Task: estimate the rVV10 result for tetragonal CuSnO₂ (P4mm).
Answer: lattice parameter a 3.865 Å, lattice parameter c 4.325 Å, ρ 5.506 g/cm3, average nearest-neighbor distance 2.046 Å and average interlayer spacing 4.325 Å

Q: What does PBE give for hieratite (K₂SiF₆)?
A: The lattice parameter a is 8.261 Å, the ρ is 2.595 g/cm3, the average nearest-neighbor distance is 1.997 Å and the separation of the closest pair of atoms is 1.727 Å.
In experiments on it, a = 8.19 Å (J1_1 (K2PtCl6 type), diffraction) and the density is 2.719 g/cm³ (hieratite, from X-ray cell).

Task: estimate the PBEsol result for trigonal Al₃P₂As (P3m1).
Answer: lattice parameter a 3.919 Å and lattice parameter c 9.591 Å

Task: estimate the rev-vdW-DF2 result for Sn3Ge5CSi3 (P3m1).
Answer: lattice parameter a 4.007 Å and lattice parameter c 19.79 Å